Calculated properties

r2SCAN meta-GGA gives the (001) face of W₂Cr (Cmcm, no. 63) (10.9 Å thick film) a mean distance to the nearest neighbour of 2.591 Å, a distance between the film's outermost nuclei of 8.702 Å and a shortest distance between two atoms of 2.524 Å.

r2SCAN meta-GGA gives the (110) surface of PdNi3B2 (Fmm2) (3.7 Å film) a mean distance to the nearest neighbour of 1.953 Å, a distance between the film's outermost nuclei of 2.503 Å and a shortest distance between two atoms of 1.840 Å.

r2SCAN meta-GGA gives the (010) face of MnP-type vanadium monosulfide (9.5 Å thick film) a mean distance to the nearest neighbour of 2.268 Å, a distance between the film's outermost nuclei of 8.464 Å and a shortest distance between two atoms of 2.190 Å.

DFT (PBEsol) gives the (100) face of BaDy₂NiO₅ (Immm, no. 71) (3.7 Å thick film) a mean distance to the nearest neighbour of 2.147 Å, a distance between the film's outermost nuclei of 2.706 Å and a shortest distance between two atoms of 2.021 Å.

r2SCAN meta-GGA predicts that the (110) face of La₂Fe₂P₂N (C2/m, no. 12) (3.5 Å thick film) has a mean distance to the nearest neighbour of 2.058 Å, a distance between the film's outermost nuclei of 2.283 Å and a shortest distance between two atoms of 1.714 Å.

r2SCAN meta-GGA predicts that the (100) face of Hf₂Zn₂Ga (P4/mbm, no. 127) (9.6 Å thick film) has a mean distance to the nearest neighbour of 2.598 Å, a distance between the film's outermost nuclei of 8.677 Å and a shortest distance between two atoms of 2.430 Å.

r2SCAN+rVV10 gives a sheet of Pb₂GeBr₆ (P3̄1m, no. 162) (4 ML) a mean distance to the nearest neighbour of 2.824 Å, a height between the outermost atoms of 22.23 Å and a mean spacing of the layers of 6.309 Å.

r2SCAN meta-GGA gives the (010) surface of TiV2C2 (Immm) (4.0 Å film) a mean distance to the nearest neighbour of 2.009 Å, a distance between the film's outermost nuclei of 2.266 Å and a shortest distance between two atoms of 1.965 Å.

r2SCAN meta-GGA predicts that the (100) face of V₅Al₃ (I4/mmm, no. 139) (5.5 Å thick film) has a mean distance to the nearest neighbour of 2.551 Å, a distance between the film's outermost nuclei of 3.906 Å and a shortest distance between two atoms of 2.454 Å.

r2SCAN meta-GGA gives the (101) face of BaLa₂O₂ (I4/mmm, no. 139) (12.2 Å thick film) a mean distance to the nearest neighbour of 2.680 Å, a distance between the film's outermost nuclei of 10.52 Å and a shortest distance between two atoms of 2.276 Å.

DFT (PBEsol) gives the (010) surface of Co3Si (Cmcm) (7.3 Å film) a mean distance to the nearest neighbour of 2.322 Å, a distance between the film's outermost nuclei of 5.773 Å and a shortest distance between two atoms of 2.291 Å.

DFT (PBEsol) gives a (100) film of Y₂AuSi₂ (thickness t ≈ 10 Å (ordered-cell indices), La substitution at the outermost Y sites) a mean distance to the nearest neighbour of 2.670 Å, a height between the outermost atoms of 9.324 Å and a distance from a replaced site to the nearest atom of the rest of the film of 3.038 Å.

DFT (PBEsol) gives a (100) film of Ta₆Ru₅Rh (approximately 12 Å in thickness, {110}-oriented in the parent tetragonal frame, manganese in place of the outermost ruthenium) a mean distance to the nearest neighbour of 2.606 Å, a height between the outermost atoms of 10.45 Å and a distance from a replaced site to the nearest atom of the rest of the film of 2.565 Å.

r2SCAN meta-GGA predicts that the (100) surface of Pd6CuAs (I4/mmm) (6.1 Å film) has a mean distance to the nearest neighbour of 2.574 Å, a distance between the film's outermost nuclei of 4.509 Å and a shortest distance between two atoms of 2.449 Å.

DFT (PBEsol) predicts that the (100) face of orthorhombic GdVO₃ (11.2 Å thick film) (remark: not the ground state) has a mean distance to the nearest neighbour of 2.009 Å, a distance between the film's outermost nuclei of 10.16 Å and a shortest distance between two atoms of 1.876 Å.

r2SCAN meta-GGA gives the (101) face of La₂Sb (P4/nmm, no. 129) (8.2 Å thick film) a mean distance to the nearest neighbour of 3.256 Å, a distance between the film's outermost nuclei of 6.433 Å and a shortest distance between two atoms of 3.146 Å.

r2SCAN meta-GGA gives the (112̄0) face of Sc₄SnC₂Se (P6̄m2, no. 187) (3.4 Å thick film) a mean distance to the nearest neighbour of 2.276 Å, a distance between the film's outermost nuclei of 2.619 Å and a shortest distance between two atoms of 2.069 Å.

r2SCAN meta-GGA predicts that the (110) face of CoPtNi₃Al₃ (P4mm, no. 99) (8.0 Å thick film) has a mean distance to the nearest neighbour of 2.404 Å, a distance between the film's outermost nuclei of 6.341 Å and a shortest distance between two atoms of 2.311 Å.

r2SCAN meta-GGA gives the (110) face of CdSn₄Te₅ (I4, no. 79) (20.9 Å thick film) a mean distance to the nearest neighbour of 2.988 Å, a distance between the film's outermost nuclei of 19.24 Å and a shortest distance between two atoms of 2.877 Å.

r2SCAN meta-GGA gives the (112̄0) face of diyttrium carbide electride (5.3 Å thick film) a mean distance to the nearest neighbour of 2.310 Å, a distance between the film's outermost nuclei of 3.607 Å and a shortest distance between two atoms of 2.272 Å.

HSE06 hybrid DFT gives the (101) face of PoGa₂Se₄ (I4/m, no. 87) (9.7 Å thick film) a mean distance to the nearest neighbour of 2.413 Å, a distance between the film's outermost nuclei of 8.779 Å and a shortest distance between two atoms of 2.301 Å.

DFT (PBEsol) gives the (110) face of Cu₂HgGeS₂Te₂ (Fmm2, no. 42) (5.8 Å thick film) a mean distance to the nearest neighbour of 2.311 Å, a distance between the film's outermost nuclei of 6.264 Å and a shortest distance between two atoms of 2.107 Å.

r2SCAN meta-GGA predicts that the (100) face of BaAg₂GaGe (P4/nmm, no. 129) (6.8 Å thick film) has a mean distance to the nearest neighbour of 2.757 Å, a distance between the film's outermost nuclei of 4.846 Å and a shortest distance between two atoms of 2.531 Å.

r2SCAN meta-GGA gives the (11-20) surface of InGa3N2Sb2 (R3m) (5.7 Å film) a mean distance to the nearest neighbour of 2.206 Å, a distance between the film's outermost nuclei of 4.986 Å and a shortest distance between two atoms of 1.861 Å.